Calculated properties

formula & case & method & remark & log10 of the net rate per site in s⁻¹ at 150 °C, ignoring competing reactions & log10 of the net rate per site in s⁻¹ at 250 °C, ignoring competing reactions & log10 of the net rate per site in s⁻¹ at 350 °C, ignoring competing reactions & log10 of the net rate per site in s⁻¹ at 450 °C, ignoring competing reactions \\
\hline
AlN(0001) with 75% of the surface Al atoms bearing NH$_2$ and 25% bearing NH$_3$ & reaction MoCl5 → MoCl4(NH)* + Cl* (in which its Mo-Cl bond parts, with what it took from the surface in brackets), surface cell area 1.00 nm², p = 10 Pa & transition-state theory on HSE06-D3(BJ)//r2SCAN+rVV10 & r2SCAN+rVV10 missed its lab check on sticking probabilities; includes a surface proton's move; other bonds change too; the polar slab has an unscreened field; with estimated vibrations & -6.0 & -2.5 & -2.0 & -2.0 \\